When an iron atom occupying a gallium lattice site (Fe_Ga) in InGaZnO4 (IGZO) (P2/m) (Ga and Zn ordered in rows, charge 0, spin 5/2, about Cs symmetry, nucleus: In with 6 O at 2.15 to 2.21 Å, 3.62 Å from the atom with the most spin, mean of 2 alike) is calculated with HSE06, the C_Q(¹¹⁵In) is 152 MHz, the asymmetry of the EFG tensor is 0.85, the integrated spin magnetization in the atom's Voronoi volume is 0.002 electrons, the site-projected net spin of s character (PAW sphere) is 0.001 electrons, the spin-up minus spin-down p occupation in the atom's PAW sphere is 0.001 electrons and the integrated d spin density inside the atomic PAW sphere is 0.001 electrons.
We ran DD-PBE0 on HSE06 geometries on the silicon-oxygen pair (Si_In–O_i) in bixbyite indium oxide (charge +2, spin 1/2, on the In site with 6 O at a mean 2.19 Å, about C1 symmetry, nucleus: In with 6 O at 2.07 to 2.49 Å, 3.09 Å from the atom with the most spin) (remark: the sign means little, as η is near 1) and found that its C_Q(¹¹⁵In) is -91.2 MHz.